Computed values

When Al_6 on bare Si(100)-p(2×2) featuring buckled surface dimers, no passivation (lowest form found, unreacted with the surface) is calculated with r2SCAN+rVV10 (remark: this method missed its lab check; the flat form isn't level), the energy cost of dividing into two surface-bound clusters with 4 and 2 atoms is -0.64 eV.